We ran r²SCAN+rVV10 on a pristine freestanding hexagonal SiO2 bilayer with one NH3 molecule on it (at the transition state for permeation) and found that its opening enlargement, mean lateral displacement of the nearest Si atoms away from the guest is 0.03 Å and its opening enlargement, mean lateral displacement of the nearest O atoms away from the guest is 0.07 Å.